DFT results

Nb-doped Σ19 (116)[1-10] symmetric tilt grain boundary in bcc Mo, most energetically favourable site, 1 impurity atom per 0.61 nm² by r²SCAN → nearest Mo neighbour distance from the Nb solute 2.62 Å, QTAIM charge of the Nb solute 0.82 e, site volume of the Nb solute from Voronoi tessellation 20.2 Å3